Q: What does r2SCAN meta-GGA give for TiAl₃Co₄ (Im3̄m, No. 229)?
A: The density of states N(E) averaged over approximately EF ± 0.4 eV is 0.585 states/eV per atom and the largest normal-mode wavenumber at the simulation cell's Brillouin-zone center is 390.2 cm-1.

Q: What does PET-MAD-S 1.6 (machine-learned potential) give for W₂Mo₂Si₇Ge (I4mm, No. 107) (at 1.5 GPa)?
A: The wavenumber of the lowest-lying optical phonon at the Brillouin zone centre (negative if imaginary) is 150.7 cm-1.

Q: What does GGA-PBEsol give for Ir₅Co₃ (P4/mmm, No. 123)?
A: The net magnetic moment μ is 0.40 μB per atom.

Q: What does HSE06 hybrid DFT give for Al₂B₃N₅ (R3m, No. 160) ((0001) in-plane biaxial strain of -2.25%)?
A: The calculated band-gap energy is 3.67 eV.

Task: estimate the GGA-PBEsol result for BaSr2CaSe4 (Cmmm).
Answer: cell volume per atom 29.8 Å^3/atom

Q: What does r2SCAN+D3(BJ) give for TiTa₂W₃N₆ (P3m1, No. 156)?
A: The cell volume per atom is 10.2 Å^3/atom.

Task: estimate the r2SCAN meta-GGA result for CsAgSnCl₆ (P312, No. 149) ([112̄0]–[11̄00] shear strain: +4.5%).
Answer: average nearest-neighbor distance 2.597 Å, shortest Ag–neighbor distance in the first coordination shell 2.722 Å and longest Ag–neighbour distance in the first coordination sphere 2.790 Å

Q: What does GGA-PBEsol give for SrCaC4N4S4 (C2) (remark: doubtful)?
A: The me* is 1.47 mₑ.